With r2SCAN, we obtain for GaZnAgS<sub>3</sub> [Cm] (remark: signs depend on the cell's orientation) a piezoelectric strain coefficient (d11) of -3.1 pC/N, a piezoelectric strain coefficient (d12) of 0.1 pC/N, a piezoelectric strain coefficient (d13) of 2.9 pC/N, a piezoelectric strain coefficient (d15) of 2.5 pC/N, a piezoelectric strain coefficient (d24) of -2.7 pC/N and a piezoelectric strain coefficient (d26) of -0.7 pC/N.
With r2SCAN+U+rVV10 and HSE06, we obtain for Fe<sub>3</sub>(SO<sub>4</sub>)<sub>2</sub>(OH)<sub>5</sub>·2H<sub>2</sub>O [P1] (remark: signs depend on the cell's orientation) a piezoelectric strain coefficient (d21) of 0.8 pC/N, a piezoelectric strain coefficient (d22) of 0.6 pC/N, a piezoelectric strain coefficient (d23) of 2.7 pC/N, a piezoelectric strain coefficient (d24) of -0.9 pC/N, a piezoelectric strain coefficient (d25) of 6.0 pC/N and a piezoelectric strain coefficient (d26) of 1.7 pC/N.
With r2SCAN, we obtain for defect chalcopyrite Ga<sub>2</sub>HgS<sub>4</sub> (remark: signs depend on the cell's orientation) a piezoelectric strain coefficient (d14) of 9.0 pC/N, a piezoelectric strain coefficient (d15) of -6.3 pC/N, a piezoelectric strain coefficient (d31) of -4.3 pC/N and a piezoelectric strain coefficient (d36) of 8.5 pC/N.
With r2SCAN, we obtain for InZnF<sub>4</sub> [P1] (remark: signs depend on the cell's orientation) a piezoelectric strain coefficient (d11) of -5.2 pC/N, a piezoelectric strain coefficient (d12) of 0.4 pC/N, a piezoelectric strain coefficient (d13) of -1.2 pC/N, a piezoelectric strain coefficient (d14) of 7.2 pC/N, a piezoelectric strain coefficient (d15) of -9.6 pC/N and a piezoelectric strain coefficient (d16) of -13.5 pC/N.
Calculations on ordered AlSb<sub>0.5</sub>P<sub>0.5</sub> [P-4m2] with r2SCAN+rVV10 and r2SCAN (remark: signs depend on the cell's orientation) yield a piezoelectric strain coefficient (d15) of -1.4 pC/N and a piezoelectric strain coefficient (d31) of -0.6 pC/N.
With r2SCAN+rVV10 and r2SCAN, we obtain for orthorhombic GeS<sub>2</sub> (remark: signs depend on the cell's orientation) a piezoelectric strain coefficient (d15) of -1.3 pC/N, a piezoelectric strain coefficient (d24) of -8.7 pC/N, a piezoelectric strain coefficient (d31) of -2.1 pC/N, a piezoelectric strain coefficient (d32) of 1.1 pC/N and a piezoelectric strain coefficient (d33) of -1.4 pC/N.
With r2SCAN+U and HSE06, we obtain for BaFe<sub>2</sub>P<sub>2</sub>O<sub>8</sub> [P1] (remark: signs depend on the cell's orientation) a piezoelectric strain coefficient (d21) of -0.6 pC/N, a piezoelectric strain coefficient (d22) of 0.4 pC/N, a piezoelectric strain coefficient (d23) of -0.4 pC/N, a piezoelectric strain coefficient (d24) of -7.5 pC/N, a piezoelectric strain coefficient (d25) of -0.5 pC/N and a piezoelectric strain coefficient (d26) of 5.2 pC/N.
Calculations on TiZnSiO<sub>5</sub> [Cc] with r2SCAN (remark: signs depend on the cell's orientation) yield a piezoelectric strain coefficient (d31) of -2.5 pC/N, a piezoelectric strain coefficient (d32) of 2.2 pC/N, a piezoelectric strain coefficient (d33) of -9.2 pC/N and a piezoelectric strain coefficient (d35) of 11.4 pC/N.
Calculations on Nb<sub>3</sub>LiO<sub>8</sub> [Cm] with r2SCAN (remark: signs depend on the cell's orientation) yield a piezoelectric strain coefficient (d31) of 2.4 pC/N, a piezoelectric strain coefficient (d32) of -8.1 pC/N, a piezoelectric strain coefficient (d33) of 8.5 pC/N and a piezoelectric strain coefficient (d35) of -28.9 pC/N.
Calculations on GaAgGeSe<sub>4</sub> [I-4] with r2SCAN+rVV10 and r2SCAN (remark: signs depend on the cell's orientation) yield a piezoelectric strain coefficient (d14) of -5.5 pC/N, a piezoelectric strain coefficient (d15) of -3.0 pC/N, a piezoelectric strain coefficient (d31) of 1.7 pC/N and a piezoelectric strain coefficient (d36) of -7.2 pC/N.
With r2SCAN, we obtain for SnMgN<sub>2</sub> [I-42d] (remark: signs depend on the cell's orientation) a piezoelectric strain coefficient (d14) of 5.3 pC/N and a piezoelectric strain coefficient (d36) of 6.7 pC/N.
Calculations on GaIn<sub>2</sub>MnO<sub>6</sub> [P1] with r2SCAN+U and HSE06 (remark: signs depend on the cell's orientation) yield a piezoelectric strain coefficient (d21) of 0.1 pC/N, a piezoelectric strain coefficient (d22) of -0.4 pC/N, a piezoelectric strain coefficient (d23) of -0.5 pC/N, a piezoelectric strain coefficient (d24) of -3.6 pC/N, a piezoelectric strain coefficient (d25) of 0.0 pC/N and a piezoelectric strain coefficient (d26) of 2.2 pC/N.
Calculations on CdOHCl [P6<sub>3</sub>mc] with r2SCAN+rVV10 and r2SCAN (remark: signs depend on the cell's orientation) yield a piezoelectric strain coefficient (d15) of -14.2 pC/N, a piezoelectric strain coefficient (d31) of 6.6 pC/N and a piezoelectric strain coefficient (d33) of -27.0 pC/N.
With r2SCAN+rVV10 and r2SCAN, we obtain for SnBeCu<sub>2</sub>Te<sub>4</sub> [I-4] (remark: signs depend on the cell's orientation) a piezoelectric strain coefficient (d14) of 0.5 pC/N, a piezoelectric strain coefficient (d15) of -1.6 pC/N, a piezoelectric strain coefficient (d31) of -0.5 pC/N and a piezoelectric strain coefficient (d36) of -2.4 pC/N.
With r2SCAN, we obtain for Y<sub>6</sub>Sr<sub>2</sub>BaO<sub>12</sub> [P-6] (remark: signs depend on the cell's orientation) a piezoelectric strain coefficient (d11) of -1.0 pC/N and a piezoelectric strain coefficient (d22) of 1.6 pC/N.
With r2SCAN+U and HSE06, we obtain for Ti<sub>5</sub>O<sub>9</sub> [P1] (remark: signs depend on the cell's orientation) a piezoelectric strain coefficient (d11) of -0.4 pC/N, a piezoelectric strain coefficient (d12) of -2.8 pC/N, a piezoelectric strain coefficient (d13) of 2.1 pC/N, a piezoelectric strain coefficient (d14) of -0.5 pC/N, a piezoelectric strain coefficient (d15) of -8.8 pC/N and a piezoelectric strain coefficient (d16) of -6.8 pC/N.
With r2SCAN+rVV10 and r2SCAN, we obtain for CdMg<sub>2</sub>SeS<sub>2</sub> [Cmc2<sub>1</sub>] (remark: signs depend on the cell's orientation) a piezoelectric strain coefficient (d15) of -12.7 pC/N, a piezoelectric strain coefficient (d24) of -12.9 pC/N, a piezoelectric strain coefficient (d31) of -5.1 pC/N, a piezoelectric strain coefficient (d32) of -5.2 pC/N and a piezoelectric strain coefficient (d33) of 10.9 pC/N.
Calculations on Ga2AlAsTe3 [Cm] with r2SCAN+rVV10 and r2SCAN (remark: signs depend on the cell's orientation) yield a piezoelectric strain coefficient (d11) of -1.5 pC/N, a piezoelectric strain coefficient (d12) of -0.9 pC/N, a piezoelectric strain coefficient (d13) of 0.2 pC/N, a piezoelectric strain coefficient (d15) of -5.4 pC/N, a piezoelectric strain coefficient (d24) of -1.8 pC/N and a piezoelectric strain coefficient (d26) of -1.6 pC/N.
Calculations on NbOCl<sub>3</sub> [P-42<sub>1</sub>m] with r2SCAN+rVV10 and r2SCAN (remark: signs depend on the cell's orientation) yield a piezoelectric strain coefficient (d14) of 0.0 pC/N and a piezoelectric strain coefficient (d36) of 2.2 pC/N.
Calculations on TiCr<sub>2</sub>MnO<sub>6</sub> [R3] with r2SCAN+U and HSE06 (remark: signs depend on the cell's orientation) yield a piezoelectric strain coefficient (d11) of -1.5 pC/N, a piezoelectric strain coefficient (d14) of 1.7 pC/N, a piezoelectric strain coefficient (d15) of -6.9 pC/N, a piezoelectric strain coefficient (d22) of -1.8 pC/N, a piezoelectric strain coefficient (d31) of -1.4 pC/N and a piezoelectric strain coefficient (d33) of 2.1 pC/N.
With r2SCAN+rVV10 and r2SCAN, we obtain for Cd<sub>2</sub>HgSeS<sub>2</sub> [Cmc2<sub>1</sub>] (remark: signs depend on the cell's orientation) a piezoelectric strain coefficient (d15) of 20.0 pC/N, a piezoelectric strain coefficient (d24) of 19.0 pC/N, a piezoelectric strain coefficient (d31) of 5.9 pC/N, a piezoelectric strain coefficient (d32) of 4.2 pC/N and a piezoelectric strain coefficient (d33) of -9.6 pC/N.
Calculations on Ga<sub>2</sub>CuAsTe<sub>2</sub> [I-4m2] with r2SCAN+rVV10 and r2SCAN (remark: signs depend on the cell's orientation) yield a piezoelectric strain coefficient (d15) of -3.3 pC/N and a piezoelectric strain coefficient (d31) of -1.6 pC/N.
Calculations on NbCa<sub>2</sub>O<sub>3</sub>N [Cmc2<sub>1</sub>] with r2SCAN (remark: signs depend on the cell's orientation) yield a piezoelectric strain coefficient (d15) of -0.7 pC/N, a piezoelectric strain coefficient (d24) of 8.1 pC/N, a piezoelectric strain coefficient (d31) of -17.5 pC/N, a piezoelectric strain coefficient (d32) of 11.3 pC/N and a piezoelectric strain coefficient (d33) of 18.9 pC/N.
Calculations on Al<sub>17</sub>O<sub>21</sub>N<sub>3</sub> [P1] with r2SCAN (remark: signs depend on the cell's orientation) yield a piezoelectric strain coefficient (d11) of -0.2 pC/N, a piezoelectric strain coefficient (d12) of 0.3 pC/N, a piezoelectric strain coefficient (d13) of -0.2 pC/N, a piezoelectric strain coefficient (d14) of -0.1 pC/N, a piezoelectric strain coefficient (d15) of 0.3 pC/N and a piezoelectric strain coefficient (d16) of 0.1 pC/N.